K7SmIrTa7O24 in P1 by r2SCANh → atomic volume 13.6 Å³ per atom
epsilon-Cu15Si4 by DFT (r2SCAN) → formation energy from the elements -0.08 eV atom⁻¹